| formula | space group | system | method | remark | result |
|---|---|---|---|---|---|
| cubic TaN(100) from a bare start, with 10.4 N per nm² substituted, each by 2 O | - | reaction N(surface) + O2(g) → 2 O(surface) + 1/2 N2(g), 0.77 nm² cell | r2SCAN+rVV10 | not checked against measurements; a rebuilt layer, which a real surface needn't reach; r2SCAN+rVV10's magnetism here may be an artefact; the slab may be too thin; the starting surface has a lower form | mean reaction energy (from zero up to this coverage) -6.72 eV |
| a free-standing (101) film of 8 cation layers cut from polar orthorhombic (Pca21) ZrO2 | - | polar axis c, with 1 HF taken up on each face per 37 Å² cell | one-shot HSE06 on r2SCAN+rVV10 orbitals and geometries | not checked against measurements; includes the effect of the field from its faces' net charge; the bare film is only metastable; it may have no barrier to the lower form; only metastable | energy change from the bare film (per HF taken up, negative if favorable) -2.690 eV |
| α-Al2O3 | - | Y incorporated on the Al sublattice adjacent to Y incorporated on the Al sublattice, charge +1, spin 1/2, about C1 symmetry, nucleus: Al with 6 O at 1.82 to 2.01 Å, 2.01 Å from the atom with the most spin | DD-PBE0 on HSE06 geometries | - | quadrupole coupling eQVzz/h of ²⁷Al 7.11 MHz; net spin on the atom (in its Voronoi cell) 0.002 electrons |
| tetragonal Al3Hf | I4/mmm, no. 139 | isolated [100] nanowire with a diameter of 0.62 nm, made, D022 structure, 7 atoms per repeat, as Al5Hf2 | r²SCAN | magnetic here, unlike the bulk, perhaps spuriously | mean change in bond length on relaxing from the ideal cut -4.6 %; largest distance between nuclei across the wire 4.3 Å |
| splitting of adsorbed O2 into 2 adsorbed oxygen atoms on the iridium (211) surface bearing 1.6 acetylacetonate groups per square nanometer | - | 1.82 nm² cell, acac: acetylacetonate | RPBE//rev-vdW-DF2 | the layer has a lower arrangement that the search missed; the search may have missed a lower arrangement of the layer; no saddle was found on the path | energy of the proposed path's top above the separately adsorbed products 2.42 eV; energy of the proposed path's top relative to the gas-phase reactant -2.04 eV |
| the aqueous oxidation of the Si-H bond of SiH(SiH3)(OH)-H (a cluster model of silicon) by peracetic acid | - | 3 further explicit waters, etchant at 1 mol/L, an alternative to the lowest path found, one-step oxidation | ωB97M-V/C-PCM//B3LYP-D4 | this method missed its lab check; probably too high, as this functional overestimates saddles with a long O-O bond | Gibbs energy barrier at 25 °C (largest rise from the reactants or any minimum reached first) 135.8 kJ/mol |
| [Cu(C2H3O2)3]2- in aqueous media | - | distorted T-shaped, singlet, ligand bound by 3 carboxyl O; ligand, in any protonation state: acetate | B3LYP-D4/C-PCM with no outer waters | - | zero-point energy 391.6 kJ/mol; coordination number of Cu 3 |
| Ru2Al3 | I4/mmm | Ir migration by the vacancy mechanism, on Al's site, paired with a vacancy of Al | r²SCAN | in the lowest pair an atom of Ru has filled the Al vacancy and left its own site empty | magnetic moment of Ir (in the lowest state) 0 μB; relaxation volume (in the lowest state) -3.6 Å³; shortest Ir-Al distance (in the lowest state) 2.49 Å; shortest Ir-Ru distance (in the lowest state) 2.58 Å |